{"compound": "amorphous phase of In-Ga-Zn-O with 2:1:1 cation stoichiometry", "system": "O atom (neighbours Ga at 1.82 Å (which has 4 O), Zn at 1.99 Å (4 O), In at 2.09 Å (5 O); 2.85 Å from the defect) at an O vacancy (charge +2; the missing O was bonded to 2 In and 1 Ga; nearest metals In at 2.2 Å, Ga at 2.9 Å, Zn at 3.2 Å, In at 3.4 Å and Ga at 3.8 Å)", "method": "r²SCAN with a full core hole", "remark": "such values missed their lab check; a learned potential made the glass", "shift of the onset of the O K-edge absorption (relative to the same atom without the defect) [eV]": -0.57, "shift of the centroid of the O K-edge absorption (relative to the same atom without the defect) [eV]": 0.01}
{"compound": "amorphous InGaZnO4 of low density (5.53 g/cm³)", "system": "O atom (neighbours Zn at 1.88 Å (which has 3 O), Zn at 1.93 Å (4 O), In at 2.01 Å (4 O); 3.39 Å from the defect) at an O vacancy (charge +2; the missing O was bonded to 2 In and 1 Zn; nearest metals Zn at 2.8 Å, In at 2.9 Å, Zn at 3.2 Å, In at 3.3 Å and Ga at 3.6 Å)", "method": "LAK with a full core hole on r²SCAN geometries", "remark": "such values missed their lab check; a learned potential made the glass", "shift of the onset of the O K-edge absorption (relative to the same atom without the defect) [eV]": -0.15, "shift of the centroid of the O K-edge absorption (relative to the same atom without the defect) [eV]": -0.08}
{"compound": "amorphous phase of In-Ga-Zn-O with 1:1:2 cation stoichiometry", "system": "O atom (of those within 4 Å) whose 1s level changes most at an O vacancy (charge 0)", "method": "LAK with a full core hole on r²SCAN geometries", "remark": "such values missed their lab check; a learned potential made the glass; some sites may ionize in a larger cell; some sites aren't minima in HSE06; some sites include a lasting rearrangement of the glass", "shift of the onset of the O K-edge absorption (relative to the same atom without the defect, mean over the 3 sites where it's bonded to 1 In, 1 Ga and 1 Zn) [eV]": -0.01, "shift of the onset of the O K-edge absorption (relative to the same atom without the defect, mean over the 7 sites where it's bonded to 1 In, 1 Ga and 2 Zn) [eV]": -0.12, "shift of the onset of the O K-edge absorption (relative to the same atom without the defect, mean over the 3 sites where it's bonded to 1 In and 3 Zn) [eV]": -0.17, "shift of the centroid of the O K-edge absorption (relative to the same atom without the defect, mean over 32 sites) [eV]": 0.00, "shift of the centroid of the O K-edge absorption (relative to the same atom without the defect, lowest of 32 sites) [eV]": -0.37, "shift of the centroid of the O K-edge absorption (relative to the same atom without the defect, highest of 32 sites) [eV]": 0.65}
{"compound": "amorphous gallium zinc oxide with an atomic Ga:Zn ratio of 1:1", "system": "O atom (of a hydroxyl; neighbours Ga at 1.90 Å (which has 5 O), Zn at 2.02 Å (4 O); H at 0.973 Å; 0.97 Å from the defect) at interstitial H (charge +1; as a hydroxyl; nearest metals Ga at 2.4 Å, Ga at 2.4 Å, Zn at 2.5 Å, Zn at 2.6 Å and Zn at 2.9 Å)", "method": "r²SCAN with half a core hole", "remark": "such values missed their lab check; a learned potential made the glass", "shift of the onset of the O K-edge absorption (relative to the same atom without the defect) [eV]": 1.93, "shift of the centroid of the O K-edge absorption (relative to the same atom without the defect) [eV]": 0.97}